Calculated properties

1. a (001) superlattice of rutile TiO2 and GeO2, 3 and 1 cation planes in turn, stress-free: r2SCAN+rVV10 (remark: not checked against measurements) E − [0.75 E(rutile TiO2) + 0.25 E(rutile GeO2)] 62.7 meV per formula unit
2. a (100) superlattice of rutile TiO2 and GeO2, 3 and 1 cation planes in turn, stress-free: r2SCAN+rVV10 (remark: not checked against measurements) E − [0.75 E(rutile TiO2) + 0.25 E(rutile GeO2)] 11.3 meV per formula unit